Calculated properties

a 4-atom Ti cluster on the bare TiN(100) surface (unreacted with the surface) was studied in RPBE (remark: the same calculation in r2SCAN+rVV10 missed its lab check; the program warned about an electronic state), where its energy of the heaped or upright form less the flat-lying form equals 2.02 eV.